DFT results

When Sr2Ga2Bi (Cmmm, orthorhombic) (+3% equibiaxial strain in (001)) is calculated with HSE06, the electronic DOS in a window of about ±0.2 eV centered on the Fermi energy is 0.426 states/eV per atom, the energy relative to the unstrained structure is 9.683 meV atom⁻¹ and the average in-plane stress (tensile positive) is 1.456 GPa. When Bi2Sb4SeTe8 (P3m1, trigonal) is calculated with PET-OMat-S+D3(BJ) (machine-learned potential) (remark: without LO-TO splitting), the highest-frequency Γ mode without LO–TO splitting is 169 1/cm. We ran PBEsol on LiLaAu2Zn2 (C2/m, monoclinic) (remark: doubtful: it relaxed to a cell whose proportions differ from the given one's by over 8%; without LO-TO splitting) and found that its highest-frequency Γ mode without LO–TO splitting is 307 1/cm. When BaSbSe2F (P2_1/c, monoclinic) is calculated with evGW0@r2SCAN, the theoretical bandgap is 2.46 eV. We ran r2SCAN on silver gallium oxide (AgGaO2) (P3m1, trigonal) and found that its ΔEf is -1.36 eV per atom. We ran SevenNet-0 (machine-learned potential) on Cs2BaCdAs2 (I4mm) (remark: doubtful: it relaxed to a cell whose proportions differ from the given one's by over 8%) and found that its volume per atom is 39.8 Å^3/atom. As measured, LuC2 (I4/mmm) has a band gap of 0 eV (a metal, no gap). When lutetium dicarbide (LuC2) (C2/c, monoclinic) is calculated with r2SCAN, the theoretical bandgap is 0.00 eV. We ran PET-MAD-S 1.6+D3(BJ) (machine-learned potential) on Ga7P2As3Sb2 (R3m, rhombohedral) and found that its bulk modulus B0 is 64 GPa. When CrMoCN (P3m1) (+2% biaxial strain in the (0001) plane) is calculated with WC, the electronic DOS in a window of about ±0.2 eV centered on the Fermi energy is 0.514 states/eV per atom and the avg. Fermi velocity vF is 3.919 10⁵ m/s. When La2MnZnAs2S2 (P-4m2) (+1% biaxial strain in the (100) plane) is calculated with HSEsol, the theoretical bandgap is 0.79 eV. When Hf3Zr3PdSb2 (P-62m) is calculated with r2SCAN+rVV10, the electronic DOS in a window of about ±0.2 eV centered on the Fermi energy is 0.573 states/eV per atom. When CrV2S6 (C2/m, monoclinic) is calculated with rev-vdW-DF2, the volume per atom is 16.7 Å^3/atom. When TiMo2Al2 (P4/mbm) (-1.2% biaxial strain in the (110) plane) is calculated with PBEsol, the electronic DOS in a window of about ±0.2 eV centered on the Fermi energy is 0.389 states/eV per atom, the energy relative to the unstrained structure is 5.168 meV atom⁻¹ and the average in-plane stress (tensile positive) is -4.603 GPa. When IrNi3Ge2Si2 (Amm2, orthorhombic) is calculated with SevenNet-0 (machine-learned potential) (remark: doubtful: it relaxed to a cell whose proportions differ from the given one's by over 8%; without LO-TO splitting), the highest-frequency Γ mode without LO–TO splitting is 416 1/cm. We ran r2SCAN on Ba5Sb2OTe (P4/mmm) (on the lattice of Ba5Sb2OSe) and found that its effective mass of electrons is 0.25 m_e. When Zr2N2Te (P-3m1, trigonal) (ε_[11-20] = +1.5%, uniaxial) is calculated with SCAN, the theoretical bandgap is 0.00 eV.